At the DFT (PBEsol) level, w-aluminum nitride (under biaxial strain of +1% in the (0001) plane) shows a polycrystalline P-wave velocity of 10.41 km/s, an isotropic aggregate VS of 6.064 km/s and a Debye temperature from elastic wave velocities of 911.0 K. When unstrained AlN (P63mc) is measured, the longitudinal speed of sound is 11 km/s, the transverse speed of sound is 6280 m/s (ceramic) and the Debye temperature is 988 K (300 K).